Simulation summary

Task: estimate the DFT-r2SCAN result for Ni2AgCu5 [C2/m, No. 12] (under uniaxial strain of +2% in the [001] direction).
Answer: mean density of states in a window of roughly ±0.2 eV centred on EF 0.470 states/eV per atom, spin polarisation near the Fermi level -25.89 %, maximum local spin moment 0.439 μ_B, ΔE vs. the undeformed cell 2.431 meV per atom and stress along the uniaxial loading direction (positive for tension) 3.212 GPa

Q: What does DFT (LDA) give for Ca6Mg2CN [P4/mmm, No. 123] (at 1 GPa)?
A: The mean density of states in a window of roughly ±0.2 eV centred on EF is 0.899 states/eV per atom.

Q: What does DFT-HSE06 give for Cu7Si2 [P-3m1, No. 164] (at 3 GPa)?
A: The mean density of states in a window of roughly ±0.2 eV centred on EF is 0.179 states/eV per atom.

Task: estimate the DFT-PBEsol result for Ca2RuNbO6 [C2/m, No. 12].
Answer: mean density of states in a window of roughly ±0.2 eV centred on EF 0.386 states/eV per atom, spin polarisation near the Fermi level -91.72 % and maximum local spin moment 0.759 μ_B

Q: What does DFT-HSE06 give for PdSi2 [Pnnm, No. 58]?
A: The mean density of states in a window of roughly ±0.2 eV centred on EF is 0.246 states/eV per atom.

Q: What does DFT (LDA) give for Zn2InBi2 [I4/mmm, No. 139]?
A: The mean density of states in a window of roughly ±0.2 eV centred on EF is 0.351 states/eV per atom.

Q: What does AM05 give for ordered Mg0.5Zn0.5In [R-3m, No. 166] (same cell size and shape as AgZnIn2) (remark: doubtful: the k-mesh, or the interpolation on it, may be too coarse)?
A: The mean density of states in a window of roughly ±0.2 eV centred on EF is 0.303 states/eV per atom.

Task: estimate the DFT-PBEsol result for V5Al4 [I4/mmm] (+1% biaxial strain in the (110) plane).
Answer: mean density of states in a window of roughly ±0.2 eV centred on EF 0.593 states/eV per atom, ΔE vs. the undeformed cell 2.173 meV per atom and average of the two in-plane principal stresses (tension taken as positive) 2.524 GPa